Within DD-PBE0 on r²SCAN geometries, interstitial Cu in amorphous HfSiO4 (E_F at midgap) (remark: not checked against measurements; a learned potential made the glass) is found to have a most stable charge state of 1 e.

Within LAK on r²SCAN geometries, an In atom (bonded to 6 O at 2.09 to 2.29 Å) in a-InGaZnO (In:Ga:Zn = 1:4:1) (non-defective cell, melt-quench realization 2) (remark: such values missed their lab check, which had only other elements; a learned potential made the glass) is found to have a ¹¹⁵In quadrupolar coupling constant C_Q of -181 MHz.

The O atom (of those within 4 Å) whose 1s level changes most at an O vacancy (charge +2) in amorphous In-Zn oxide (In:Zn = 1:3) was studied in LAK on r²SCAN geometries (remark: such values missed their lab check; a learned potential made the glass; some sites include a lasting rearrangement of the glass), where its size of the quadrupole coupling C_Q of ¹⁷O (mean over the 3 sites where it's bonded to 4 Zn) equals 3.19 MHz.

Within ωB97M-V//r²SCAN+rVV10, the reaction O-H* + HfCp(NMe2)3 → O-Hf(C5H5)(NMe2)2* + HNMe2 (HfCp(NMe2)3 = (cyclopentadienyl)tris(dimethylamido)hafnium) at a full inhibitor layer of trimethoxy(propyl)silane (bound by Si(nPr)(OMe)3 + H* → SiC5H13O2* + CH4O; 2.5 per nm²) on amorphous HfO2 with 6.7 OH per 100 Å² of surface (1.19 nm² surface unit cell) (remark: not checked against measurements; from a constrained structure, not a true saddle; one patch of a glass that a learned potential made) is found to have a transition-state energy relative to the separated reactants of 3.22 eV, a transition-state energy relative to the adsorbed state of 4.04 eV and an inhibitor-induced shift in transition-state energy (inhibited minus uninhibited surface, each at its best site) of 5.03 eV.